Computed values

crystal & symmetry & theory & longitudinal sound velocity vl (polycrystalline) [km s⁻¹] & S-wave velocity of the polycrystalline material [km s⁻¹] & Debye temperature from elastic constants [K] & experiment \\
\hline
In₄Al₅Ga₃P₆As₆ & P1, No. 1 & PET-OMAD-S+D3(BJ) (machine-learned potential) & 5.158 & 2.753 & 324.3 & - \\
VMnCoSi & F4̄3m, No. 216 & PET-OMat-S (machine-learned potential) & 6.679 & 3.244 & 484.0 & - \\
Al₂In₂AsSb₃ & C2, No. 5 & r²SCAN & 4.318 & 2.430 & 258.0 & - \\
rock-salt PbTe & Fm-3m & PET-OMat-S (machine-learned potential) & 2.788 & 1.502 & 151.9 & longitudinal speed of sound 2900 m/s (NaCl type), transverse speed of sound 1610 m/s, or 1.61 km/s (rock-salt, ultrasonic), Debye temperature 130 K (calorimetric) \\
Pd₄Ni₄Sn₃Ge & Cm, No. 8 & GGA-PBEsol & 4.592 & 2.098 & 286.4 & - \\
BaS & F-43m & GGA-PBEsol & 3.232 & 1.046 & 102.0 & - \\
Ge₁₀SnSi₃C₂ & Cm, No. 8 & PET-MAD-S 1.6 (machine-learned potential) & 5.548 & 3.222 & 394.4 & - \\
BeZn₃Se₄ & P4̄3m, No. 215 & PET-MAD-S 1.6 (machine-learned potential) & 4.660 & 2.628 & 314.4 & - \\